We ran r²SCAN+rVV10 on In3Al3SiS8 in P222 (no spin) and found that its density is 3.36 g/cm³ and its cohesive energy is 4.17 eV/atom.
We ran r2SCAN meta-GGA on hexagonal ordered Zr₀.₅Ti₀.₅N in P6₃/mmc and found that its density is 6.38 g/cm³, its energy above competing phases is 103 meV/atom, its cohesive energy is 6.83 eV/atom and its states at Fermi level is 0.08 per eV per atom.